DFT results

[HSE06 hybrid DFT] ZrTi₄N₄ (I4/m), ε_biax = -4.5% in the (001) plane: calculated energy gap = 0.00 eV
[SCAN] PbB2Se3S (C2) (remark: doubtful: it includes the strain energy of another functional's geometry): alloy formation enthalpy from the I422 parent compounds PbB₂Se₄ and PbB₂S₄ = 2.957 meV per atom
[SCAN] ordered In₀.₅Al₀.₅N (R3̄m), at 7.5 GPa: calculated minimum direct band gap = 3.147 eV; vs observed: In0.5Al0.5N (alloy, wurtzite, P63mc): optical gap 2.56 eV (film, sputtered on sapphire, degenerate n-type 10^20-10^21 cm-3, Burstein-Moss shifted)
[DFT-LDA] Zr2PdAs3 (P-4m2): DOS within ~0.4 eV of EF = 0.464 states/eV per atom
[DFT-LDA] InOsOCl₄ (C2/m) (remark: without LO-TO splitting): highest-frequency Γ mode without LO–TO splitting = 907 cm^-1
[TM] Al₂In₄AsSb₅ (P3m1): mean atomic volume = 31.5 Å³ per atom
[MACE-MPA-0 (machine-learned potential)] IrCoZr₂La (Cmcm) (remark: without LO-TO splitting): highest-frequency Γ mode without LO–TO splitting = 205 cm^-1
[r²SCAN+D3(BJ)] CdAgI₃ (C2/m): mean atomic volume = 34.9 Å³ per atom
[r²SCAN+D3(BJ)] Cd2AsCl (I-42d) (remark: doubtful): directionally averaged hole effective mass (harmonic mean) = 2.333 mₑ
[r2SCAN meta-GGA] Co₂LaB₂ (I4/mmm), ε_biax = -2% in the (001) plane: DOS within ~0.2 eV of EF = 0.442 states/eV per atom, directionally averaged bare plasma frequency = 3.939 eV, in-plane Drude plasma frequency = 3.719 eV, c-axis unscreened plasma energy = 4.347 eV, directionally averaged resistivity–mean free path product = 13.73 10⁻¹⁶ Ω m², ρ0λ within the basal plane = 15.12 10⁻¹⁶ Ω m²
[r2SCAN meta-GGA] Cu₂SiTe₃ (Cmc2₁) (remark: without LO-TO splitting): highest-frequency Γ mode without LO–TO splitting = 355 cm^-1
[evGW0@PBEsol] ZrKCs₂OCl₅ (I4mm): calculated minimum direct band gap = 7.000 eV
[DFT (PBEsol)] CaPt3B (P-6m2): elastic stiffness c33 = 290.6 GPa, elastic stiffness c44 = 25.24 GPa, directionally averaged bare plasma frequency = 3.902 eV, in-plane Drude plasma frequency = 3.932 eV, c-axis unscreened plasma energy = 3.842 eV, directionally averaged resistivity–mean free path product = 26.49 10⁻¹⁶ Ω m²
[DFT (PBEsol)] In₂AuCu₂ (P3m1): elastic stiffness c33 = 232.0 GPa, elastic stiffness c44 = 35.12 GPa, directionally averaged bare plasma frequency = 6.836 eV, in-plane Drude plasma frequency = 7.332 eV, c-axis unscreened plasma energy = 5.716 eV, directionally averaged resistivity–mean free path product = 11.90 10⁻¹⁶ Ω m²
[PBEsol+D3(BJ)] In₂AgAsS₂ (I4̄m2) (remark: doubtful: it includes the strain energy of another functional's geometry): formation energy = -0.32 eV per atom
[HSE06+BSE] zinc-blende BeSe (F-43m): refractive index at 589 nm including excitonic effects = 2.637
[SevenNet-l3i5 (machine-learned potential)] CoPt₂Mo (P4/mmm) (remark: without LO-TO splitting): highest-frequency Γ mode without LO–TO splitting = 226 cm^-1
[DFT (PBEsol)] Lu₃As₂Bi (P3̄m1): mean atomic volume = 24.1 Å³ per atom
[r²SCAN+D3(BJ)] Lu2PbI2 (R-3m): lowest zone-centre optic mode frequency (negative when imaginary) = 55.88 cm^-1
[HSE06 hybrid DFT] Nb3CrMo4 (P4/mmm): formation energy = 0.07 eV per atom
[optB88-vdW] zirconium monotelluride (P4/nmm), ε_biax = +1.2% in the (001) plane: elastic strain energy = 4.459 meV per atom, average in-plane stress (tensile positive) = 2.176 GPa
[MACE-MPA-0 (machine-learned potential)] lutetium sulfide (R3̄): mean atomic volume = 24.3 Å³ per atom
[WC] Zr6InGa (Pm-3): DOS within ~0.2 eV of EF = 1.154 states/eV per atom
[r2SCAN meta-GGA] AlInSc₂N₄ (R3̄m), ε_biax = -0.75% in the (0001) plane: a = 3.131 Å, lattice parameter c = 30.66 Å, mass density = 5.506 g/cm3, mean nearest-neighbor separation = 2.190 Å, shortest N nearest-neighbour distance = 2.128 Å, longest N–X distance (X = first-shell neighbor) = 2.283 Å